Computed values

1. diamond:In (Fd-3m host, 3.12% In occupancy of the C sites, 5.5×10²¹ dopants per cm³), neutral dopants on a regular lattice, r2SCAN cell of the dopant-free crystal, SOC off: HSE06 on r²SCAN geometries (remark: not checked against measurements; its carriers are neither clearly free nor bound; the valence band edge is ill-defined) calculated mean energy of the In p level in the gap (above the valence band edge) 0.65 eV, calculated bottom of the In p level in the gap (above the valence band edge) 0.52 eV, calculated top of the In p level in the gap (above the valence band edge) 0.71 eV, filling of the In p level in the gap 100 %, share on In of the In p level in the gap 27 %